| crystal | symmetry | case | functional | calculated bandgap [eV] |
|---|---|---|---|---|
| MgMnAl | Pmmm | - | N12 | 0.00 |
| NbPtGa | F-43m | - | DFT (LDA) | 0.43 |
| V2GaC | P6_3/mmc | uniaxially strained by +3.6% along [11-20], zero transverse strain | hybrid DFT (HSE06) | 0.00 |
| FeNi4Ge3 | P4/mmm | - | DFT (r2SCAN) | 0.00 |